With r2SCAN+rVV10, we obtain for wurtzite ZnO with Na on 4.17% of the cation sites and Ga on 4.17% of the cation sites (stress-free, one quasi-random Zn44Na2Ga2O48 cell, single domain) (remark: not checked against measurements) an e33 of 1.31 C m⁻², an e31 of -0.64 C m⁻², an e15 of -0.51 C m⁻² and an e31,f of -1.34 C m⁻².